First-principles data

LDA gives rutile TiO2 ((110) film at +3% biaxial strain, space group Ima2) (remark: not checked against measurements) an energy cost of straining the stress-free cell of 79.5 meV per formula unit and a mean of the two in-plane principal stresses (tension taken as positive) of 12.0 GPa.